Simulation summary

When the (110) AgSn2 surface (space group I4/mmm) (6.8 Å film) is calculated with PBEsol, the work function is 4.4 eV.

When a neutral Cu-on-Nb antisite in NbRuCuAl (space group Pmmm) (32-atom cell) is calculated with optB88-vdW, the DOS near EF (about ±0.4 eV) is 0.518 states/eV per atom.

When the (11-20) Zr2Co2PSb surface (space group R3m) (8.3 Å film) is calculated with PBE, the surface formation energy is 1.7 J/m2.

We ran PBEsol on the point defect v_Se^× (site 2 of 3) in ordered MgS0.5Se0.5 (space group Cm) (36-atom cell, from the pure elements) and found that its formation energy is 3.8 eV.

As measured, Rb2SiF6 (Fm-3m) has a formation enthalpy of -2838 kJ/mol (single crystal, 298 K). When rubidium silicofluoride (space group Fm-3m) is calculated with PBE, the enthalpy of formation is -3.1 eV per atom.

We ran PBEsol on NiRu (space group P4/mmm) and found that its volume is 12 Å^3/atom.

We ran r2SCAN+D3(BJ) on the point defect Zr_Hf^× in Hf2ZrSe6 (space group C2/m) (27-atom cell, from the pure elements) and found that its formation energy is -0.1 eV.

When the (11-20) hcp iridium surface (space group P6_3/mmc) (5.5 Å film) is calculated with LDA (remark: doubtful: it includes the strain energy of another functional's geometry), the surface formation energy is 3.7 J/m2.